DFT results

When MgHg(SeO3)2 (space group P21/c, monoclinic) is calculated with r2SCAN, the calculated band gap is 3.5 eV.
We ran HSE06 on LuYCu2Te4 (space group P2/m, monoclinic) and found that its calculated band gap is 0.8 eV.
When NbXeBr5 (space group P-1) is calculated with HSE06, the calculated band gap is 2.6 eV.
When LiVMoO4 (space group Imma, orthorhombic) (no spin) is calculated with r2SCAN, the calculated band gap is 0.0 eV.